Calculations on an O atom (bonded to 1 In, 1 Ga and 2 Zn; 2.61 Å from the defect) at an O vacancy (charge +2; the missing O was bonded to 1 In, 1 Ga and 2 Zn; nearest metals Zn at 2.0 Å, Ga at 2.1 Å, Zn at 2.1 Å, In at 2.9 Å and Zn at 3.1 Å) in InGaZnO4 (amorphous, low density, 4.75 g/cm³) with LAK on r2SCAN geometries (remark: such values missed their lab check; a learned potential made the glass) yield a quadrupole coupling C_Q of ¹⁷O of 2.81 MHz.